Within DFT (PBEsol), Ti₂TaMoCo₈ [Pmm2] is found to have a DOS within ~0.4 eV of EF of 1.491 states/eV per atom, an electron spin polarization in an energy window around EF of -9.33 % and a maximum atom-resolved spin moment of 0.383 Bohr magnetons.
Within LC-ωPBE, Ga replacing Si (Ga_Si) in Sr₃SiO₅ [P4/ncc] (substitution level 1/4) (remark: doubtful: the cell isn't fully relaxed) is found to have a theoretical largest energy gap near the Fermi level of 6.736 eV, a theoretical highest occupied to lowest unoccupied eigenvalue gap of 0.000 eV, a net magnetic moment of the simulation cell (spin only) of 1 Bohr magnetons and a maximum atom-resolved spin moment of 0.450 Bohr magnetons.
Within PET-OMat-S (machine-learned potential), Y₆Ni₂LiCu₃Al₆ [P6̄] is found to have a K0 of 74 GPa.
Within DFT-LDA, a 2D sheet of PuOI [P4/nmm] (2-layer slab) is found to have a maximum atom-resolved spin moment of 4.647 Bohr magnetons.
A neutral Zn-on-Hg antisite defect (Zn_Hg) (site 2 of 4) in MgHg₄Zn₃S₈ [P3m1] (vs. pure elements, 48 atoms/cell) was studied in r2SCAN meta-GGA, where its formation enthalpy equals -1.63 eV.
Within SevenNet-0 (machine-learned potential), Pt₃Cu₂ [P3̄m1] is found to have a Voigt–Reuss–Hill shear modulus of 48.30 GPa, a Young's modulus (Voigt–Reuss–Hill average) of 134.2 GPa, an elastic modulus C11 of 322.7 GPa, an elastic modulus C12 of 200.8 GPa, an elastic modulus C13 of 131.3 GPa and an elastic modulus C33 of 266.3 GPa.
ScTiIr [P31m] was studied in DFT (PBEsol), where its DOS within ~0.4 eV of EF equals 1.062 states/eV per atom.
Within DFT (PBEsol), La replacing Sr (La_Sr) in Sr₂CoNbO₆ [Fm3̄m] (substitution level 1/8) (remark: doubtful) is found to have a net magnetic moment of the simulation cell (spin only) of 0.259 Bohr magnetons and a maximum atom-resolved spin moment of 0.061 Bohr magnetons.
Within HSE03+SOC, Hf₂PtSi₂ (1 0 0) [P4/mbm] (9.5 Å slab) (remark: doubtful: this k-mesh is coarse for a metal) is found to have a workfunction of 3.57 eV.
Within MACE-MPA-0+D3(BJ) (machine-learned potential), CuAlSeTe [Cc] is found to have a ΔEf of -0.42 eV atom⁻¹.
Within MACE-MPA-0 (machine-learned potential), neutral H in an interstitial position (Hᵢ) in CoNi₃Ge₂Si₂ [Amm2] (vs. pure elements, 32 atoms/cell) is found to have a formation enthalpy of 0.64 eV.
FeCo2 [P4/mmm] was studied in r2SCAN meta-GGA, where its DOS within ~0.4 eV of EF equals 0.648 states/eV per atom, its electron spin polarization in an energy window around EF equals -59.04 % and its maximum atom-resolved spin moment equals 3.019 Bohr magnetons.
Within MACE-MPA-0 (machine-learned potential), a neutral Ti-on-Zr antisite defect (Ti_Zr) in CrTi₂ZrN₄ [P4/mmm] (vs. pure elements, 32 atoms/cell) is found to have a formation enthalpy of -0.50 eV.
Sn substituting for In in Sc3Rh2In3 [P-62m] (1 in 9) was studied in HSE06 hybrid DFT (remark: doubtful: it includes the strain energy of another functional's geometry), where its substitutional energy equals -0.26 eV.
Within DFT (PBEsol), BaMgAu₂Zn₂ [P3̄m1] is found to have a lowest zone-center optical phonon frequency (negative if imaginary) of 51.18 1/cm.
Within r2SCAN meta-GGA, a neutral Zn vacancy in Ca2RhZn3 [R-3m] (24-atom cell) is found to have a DOS within ~0.4 eV of EF of 0.540 states/eV per atom.
Within EV93, YInSe₂ (112̄0) [R3m] (6.1 Å slab) is found to have an ionization potential (IP) of 4.01 eV.
Within r2SCAN meta-GGA, SrAu₂In (101̄0) [P6₃/mmc] (12.4 Å slab) is found to have a DOS within ~0.2 eV of EF of 0.461 states/eV per atom.
Within DFT (PBEsol), Ti₄MoC₄ (1 0 0) [I4/m] (13.5 Å slab) is found to have a γ_surf of 2.81 J/m2.
Mg₂HfIn [P4/mmm] was studied in BEEF-vdW, where its DOS within ~0.4 eV of EF equals 0.464 states/eV per atom.
A neutral As-site vacancy (V_As) (site 1 of 2) in Sc₄As₃Se [Cmmm] (vs. pure elements, 32 atoms/cell) was studied in SG4 (remark: doubtful: it includes the strain energy of another functional's geometry), where its formation enthalpy equals 3.45 eV.
Within SevenNet-0 (machine-learned potential), InAlS₂ [C2/m] is found to have a ΔEf of -0.81 eV atom⁻¹.
Bi replacing Ge (Bi_Ge) (site 2 of 8) in SnSiGe₂ [P3m1] (substitution level 1/24) was studied in HSE06 hybrid DFT (remark: doubtful: it includes the strain energy of another functional's geometry), where its substitutional energy equals 1.18 eV.
Br substituting for O in IrO2 [Pa-3] (1 in 16) was studied in DFT-LDA, where its DOS within ~0.4 eV of EF equals 0.629 states/eV per atom.